First-principles data

Crystal, Symmetry, System, Theory, Remark, Result, experiment
AsS₂, No. 12, -1% [010] uniaxial strain, vdW-DF-C09, -, direction-averaged hole mass mh (harmonic mean) 0.374 m_0, -
B₆Ta₅Zr, No. 12, (001)-plane biaxial strain: +2%, r²SCAN, -, mean atomic volume 12.8 A^3/atom, -
OPtTi₃, No. 221, -, AM05, doubtful, mean atomic volume 13.2 A^3/atom, -
AgAuLa₂O₄, No. 2, "ε = +2% along [010], all other strain components zero", HSE06, -, average nearest-neighbor distance 2.244 Å; shortest center-to-vertex distance in the O coordination polyhedron 2.025 Å; first-shell O bond distance (max.) 2.437 Å, -
SrP, C2/m, -, PBEsol, -, formation enthalpy -0.87 eV atom⁻¹, -
Al₂B₂NiV₂, No. 65, -, SevenNet-l3i5 (machine-learned potential), -, incompressibility 172 GPa, -
AsB₄NP₂, No. 156, -, SG4, -, formation enthalpy -0.12 eV atom⁻¹, -
Cu₃Mo₁₃, No. 38, "[100], [001] shear strain component = +0.75%", EAM (force field), -, strain energy per atom 0.271 meV/atom; τ_shear 0.758 GPa, -
MoNbTa₄, No. 12, -, r²SCAN, -, average of the 8 shortest interatomic distances from the Ta site 2.852 Å, -
HfZr2Ag, P4/mmm, "+2% biaxial strain in the (110) plane, other dimensions held", OFR2, -, "density of states within about 0.2 eV of the Fermi energy 0.857 states/eV per atom; mean Fermi speed 2.617 10⁵ m/s; strain energy per atom 11.56 meV/atom; average in-plane normal stress (+ tensile, − compressive) 4.421 GPa", -
LaZn4Ga2, Cmmm, -, HSE06, -, softest optical mode frequency at q = 0 (negative if unstable) 56.37 cm-1, -
C₅Nb₃W₂, No. 166, -, r²SCAN, -, formation enthalpy -0.32 eV atom⁻¹, -
In3Ga2PSb4, Imm2, -, PBEsol, -, calculated band gap Eg 0.00 eV, -
IrSnTe₄, No. 5, -, r²SCAN, -, mean atomic volume 28.3 A^3/atom, -
carbon tetrafluoride phase II, -, external pressure of 4 GPa, r2SCAN+D4, doubtful, direction-averaged hole mass mh (harmonic mean) 7.721 m_0, -
Al₂CuNi₃, No. 156, "+2.4% (112̄0) biaxial strain, out-of-plane dimension fixed", r²SCAN, -, average nearest-neighbor distance 2.489 Å; shortest center-to-vertex distance in the Ni coordination polyhedron 2.468 Å; first-shell Ni bond distance (max.) 2.683 Å, -
BaCaP, No. 129, -, LDA (VWN), -, density of states within about 0.2 eV of the Fermi energy 1.130 states/eV per atom, -
HgPb₂Sn₂Te₅, No. 1, -, PET-OMAD-S (machine-learned potential), -, mean atomic volume 31.1 A^3/atom, -
germanium disulfide (GeS₂), No. 122, +1.5% [001] uniaxial strain, HSE06, -, calculated band gap Eg 3.78 eV, "unstrained GeS2 (amorphous): optical gap 3.2 eV (298 K, approximate)"
MnP-type molybdenum monoarsenide, No. 62, +1.5% [010] uniaxial strain, AM05, -, density of states within about 0.2 eV of the Fermi energy 0.594 states/eV per atom, -
Nb3WC2N2, P3m1, -, r²SCAN, -, mean atomic volume 10.7 A^3/atom, -
CrAl3, I4/mmm, -2% uniaxial strain along [001], r²SCAN, not the ground state, magnetic moment per atom 0.65 μB per atom, -
Ag₂GeS₃, No. 9, -, SevenNet-l3i5 (machine-learned potential), -, arithmetic mean of the Voigt and Reuss shear moduli 12.74 GPa; modulus of elasticity (Hill average) 35.17 GPa; Γ-point frequency of the computational cell's topmost phonon branch 380.7 cm-1; energy relative to the Imm2 ordering -9.421 meV/atom; Poisson's ratio νH in the Hill approximation 0.380; aggregate compressional wave velocity VP 3.777 km s⁻¹, -
C₂SSbZr₄, No. 187, -, HSE06, -, formation enthalpy -1.25 eV atom⁻¹, -
AgAl₂Ba₂O₆, No. 12, -, PBEsol, -, formation enthalpy -2.43 eV atom⁻¹, -
NiSi₄Ti, No. 22, -, r2SCAN+rVV10, -, density of states within about 0.2 eV of the Fermi energy 0.545 states/eV per atom, -
Pb₂STe, No. 123, -, LDA, doubtful: it includes the strain energy of another functional's geometry, formation enthalpy -0.40 eV atom⁻¹, -
Al₇Cu₄Ni₂Sn, No. 6, -, r²SCAN, -, average distance from the Al site to its first coordination shell 2.568 Å, -
silicon carbide (SiC), No. 115, (001)-plane biaxial strain: +1%, LDA, -, "density of states within about 0.2 eV of the Fermi energy 0.260 states/eV per atom; strain energy per atom 2.001 meV/atom; average in-plane normal stress (+ tensile, − compressive) 2.882 GPa", -
Cd₃KLiO₄, No. 8, fixed KLiZn₃O₄ cell, GW (G₀W₀@r2SCAN), -, calculated band gap Eg 2.10 eV, -
Sc2TiInO6, R3, -, LDA, doubtful: it includes the strain energy of another functional's geometry, formation enthalpy -3.16 eV atom⁻¹, -
Al₃Ni₄Pt, No. 123, -, r²SCAN, -, mass per unit volume 8.842 g cm⁻³; average nearest-neighbor distance 2.477 Å; lattice parameter a 3.834 Å; cell length c 6.525 Å; average of the 12 shortest interatomic distances from the Pt site 2.640 Å, -